First-principles data

hydroxylated monoclinic HfO2(-111), with 2.3 terminal OH and 2.3 bridging OH per nm², C atom (bonded to N and 3 C) of intact adsorbed tBuNH2, coverage 0.76 per nm²; HSE06 ΔSCF on r2SCAN+rVV10 geometries (remark: its lab check passed, but had no case like this); BE(C 1s) relative to E_vac of the surface prior to adsorption (single-line experimental calibration): 291.36 eV
pristine (10-10) facet of β-phase Si3N4, C atom (bonded to 3 H and Si; C-Si 1.87 Å) of intact adsorbed SiMe3(NMe2), adsorbate coverage of 0.76 per nm²; PBEsol ΔSCF on r2SCAN+rVV10 geometries (remark: its lab check passed, but had no case like this; a bond of the surface opens); BE(C 1s) relative to E_vac of the surface prior to adsorption (single-line experimental calibration): 290.86 eV